DFT results

When the aluminum–oxygen complex (Al_Ga–O_i) in monoclinic Ga2O3 (charge +1, spin 1/2, on the Ga site with 6 O at a mean 2.00 Å, about C1 symmetry, nucleus: Al with 6 O at 1.84 to 1.98 Å, part of the defect, 1.91 Å from the atom with the most spin) is calculated with PBEsol on HSE06 geometries (remark: the isotropic part lacks core polarization), the isotropic ²⁷Al hyperfine coupling a is -3.90 MHz and the axial ²⁷Al hyperfine coupling b (A∥ = a + 2b) is 1.47 MHz.
We ran r2SCAN on the Ti_Al-C_i pair in Al2Cu [I4/mcm] (θ phase structure, 96-site supercell, 2.01 Å apart, sharing 2 host neighbours, C beside 2 Al and 2 Cu) (remark: not checked against measurements; the interaction reaches far, so further shells and periodic images may matter) and found that its binding energy (positive if they attract) is 0.126 eV.
We ran ωB97M-V/C-PCM//B3LYP-D4 with no outer waters on [Pb(NH3)2(H2O)2]²⁺(aq) + NH3(aq) ⇌ [Pb(NH3)3(H2O)2]²⁺(aq) (remark: the same calculation in ωB97M-V/SMD missed its lab check) and found that its log10 of the binding constant at 25 °C is 4.5.
We ran one-shot HSE06 on r²SCAN+rVV10 orbitals and geometries on a freestanding (110)-oriented tetragonal HfO2 (P42/nmc) thin film with a thickness of 6 cation layers (clean surfaces, biaxial strain ε = -3%, indices of the 3.6 × 3.6 × 5.2 Å bulk cell) (remark: not checked against measurements; it may have no barrier to the lower form; only metastable) and found that its surface energy (mean of both faces, relative to the equally strained crystal) is 1.6 J/m2 and its energy relative to the bulk monoclinic (P21/c) phase without strain is 668.0 meV per cation.
We ran a collision-limit estimate on ωB97M-V//PBE0-D3(BJ) on the gas-phase reaction Ru(CO)4 → Ru(CO)3 + CO (remark: not checked against measurements) and found that its log10 of an upper bound on the high-pressure rate constant in s⁻¹ (200 °C) is 0.9, its log10 of an upper bound on the high-pressure rate constant in s⁻¹ (300 °C) is 3.9 and its log10 of an upper bound on the high-pressure rate constant in s⁻¹ (400 °C) is 6.0.
We ran PBE0-D3(BJ) on r²SCAN+rVV10 geometries on the reaction Ti-O + H2O → Ti-OH + H-O of one molecule with one Ti-O bond in TiO2 glass (attack on Ti bonded to 6 O, cleaving one typical 1.92 Å bond to O that links 3 Ti, at 97° and 155° to that bond) (remark: a learned potential made the glass; the attacked bond doesn't fully break) and found that its calculated gap of the cell at Γ (in the product) is 4.71 eV.
We ran B2GP-PLYP-D3(BJ)//ωB97X-D3(BJ) on the gas-phase dissociative ionization e⁻ + SiCp → Si + Cp⁺ + 2 e⁻ (remark: not checked against measurements) and found that its thermochemical threshold energy at 0 K is 11.24 eV.
We ran r2SCAN on a Zn atom (bonded to 4 O; 3.02 Å from the defect) at interstitial H (charge -1; as H on metal; nearest metals Zn at 1.7 Å, Zn at 1.7 Å, Ga at 2.8 Å, Zn at 3.0 Å and In at 3.1 Å) in amorphous 5:1:6 indium-gallium-zinc oxide (remark: such values missed their lab check; a learned potential made the glass; usually not the lowest form at this charge) and found that its quadrupole coupling C_Q of ⁶⁷Zn is 34.3 MHz and its field-gradient asymmetry η is 0.20.
When an F atom (bonded to W; one of 3 alike) of intact adsorbed WF6 on bare Rh(111) (coverage 1.01 per nm²) is calculated with r²SCAN+rVV10, the bond length F-W is 1.87 Å and the height above the adsorbate-free surface's top heavy atom is 2.9 Å.
When an O atom (bonded to 2 In, 1 Ga and 1 Zn; 3.71 Å from the defect) at interstitial H (charge +1; as a hydroxyl; nearest metals In at 2.6 Å, In at 2.6 Å, In at 2.9 Å, Ga at 3.1 Å and In at 3.1 Å) in low-density non-crystalline InGaZnO4 (mass density 5.24 g/cm³) is calculated with LAK on r²SCAN geometries (remark: such values missed their lab check; a learned potential made the glass), the quadrupole coupling C_Q of ¹⁷O is -1.90 MHz.
When Fd-3m Si_(1−x)Bi_x with x = 1.85% (9.2×10²⁰ substitutional Bi atoms per cm³) (neutral dopants in a periodic supercell, undoped r2SCAN lattice parameters, without SOC) is calculated with TASK on r²SCAN geometries (remark: not checked against measurements), the calculated band gap of the undoped host is 1.024 eV.
We ran LDA on charge-compensated Y/Ce co-doped polar orthorhombic HfO2 (Pca2_1) with Y on 12.5% and Ce on 6.25% of cation sites and vacancies on 3.12% of O sites (zero external stress, single Hf26Y4Ce2O62 SQS cell, lowest-lying free (unconstrained) switching path found, 32-f.u. cell) (remark: not checked against measurements; the polar phase is strongly distorted) and found that its switching barrier is 71.2 meV per formula unit.